Calculated properties

* reaction Ru(cyclo[CH2CHCHCHCHCH])(PhEt)* → Ru(PhEt)* + cyclo[CH2CHCHCHCHCH]* on Ru(0001), PhEt: ethylbenzene: RPBE//rev-vdW-DF2 (remark: this method puts whole depositions too far uphill) energy of reaction with all species adsorbed separately -1.64 eV
* reaction step from N(CH3)2* and NH3* to HN(CH3)2* and NH2* on the Mo(110) facet: optB88-vdW//rev-vdW-DF2 (remark: not checked against measurements) energy of reaction with all species adsorbed separately -0.10 eV